Simulation summary

formula & system & method & remark & net growth per cycle (GPC) of Rh at 300 °C [atoms/nm²] \\
\hline
(EtCp)Rh(CO)2/purge/H2O2/purge sequence for thermal ALD of Rh on Rh(111) & doses: 10 Pa for 2 s then 100 Pa for 10 s, with 5 s purges & a mean-field microkinetic model on optB88-vdW//rev-vdW-DF2 (worse than guessing on published processes) & this model missed its lab check; the model has no sink for the precursor's carbon, so any that stays limits growth; self-limited growth & 14 \\